* tetragonal Y4Ga2O in I4/mmm: SG4 density of states within about 0.4 eV of the Fermi level 0.575 states/eV per atom
* orthorhombic Pt3Au in Pmmm, neutral vacant platinum site (Va_Pt) (next to 4 Au and 8 Pt), Pt-rich limit, 32-atom supercell: r²SCAN+SOC (remark: doubtful: it includes the strain energy of another functional's geometry) formation energy 0.76 eV
* monoclinic NaLi3PtO4 in Cm: HSE06 volume 11.4 Å³ per atom
* Pt2Cu, (001)-cut slab, thickness ≈ 11 Å, Ni substituted for the outermost Pt: r²SCAN+SOC net magnetic moment 0.30 μB per atom